Calculated properties

| Formula | Method | Specific interfacial energy [J m-2] |
|---|---|---|
| WSi2–BAs(110) interface | r2SCAN | 2.10 |